* Sn2GeSiO8 (Pm): HSE06@PBE calculated direct gap Eg,dir 2.941 eV
* Sc2TaNbO8 (P2), -2.25% uniaxial strain along [001]: PBEsol calculated direct gap Eg,dir 3.815 eV
* Sn3Si5 (P-43m), on the lattice of Sn3Ge5: PBE (remark: doubtful: the gap is so narrow that the bands may be crossed or inverted) calculated direct gap Eg,dir 0.075 eV
* Zn3MgSe2Te2 (P3m1, trigonal): HSE06 calculated direct gap Eg,dir 1.746 eV
* yttrium scandium gallium nitride YSc3Ga2N6 (P3m1, trigonal): r2SCAN0 calculated direct gap Eg,dir 2.834 eV
* MoWSSe3 (P3m1): PBE+D3(BJ) calculated direct gap Eg,dir 1.487 eV
* HfSO5 (Pnma, orthorhombic): r2SCAN+rVV10 calculated direct gap Eg,dir 4.685 eV
* gallium aluminum arsenide Ga2AlAs3 (P3m1, trigonal), (10-10) plane strained biaxially by -1.6%: GW (G0W0 from PBE) calculated direct gap Eg,dir 1.283 eV
* Sc2Se2Te, sheet: PBE calculated direct gap Eg,dir 1.101 eV
* CO2 (P3121, trigonal): GW (G0W0 from PBEsol) calculated direct gap Eg,dir 9.312 eV
* Ga2B3N4P (Imm2): PBE calculated direct gap Eg,dir 0.991 eV
* rocksalt BaS (Fm-3m, cubic), external pressure of 2 GPa: HSE06 calculated direct gap Eg,dir 3.260 eV; vs measured: BaS (NaCl type, Fm-3m) at ambient pressure: smallest direct gap 3.94 eV (single crystal, 2 K, direct gap at X point)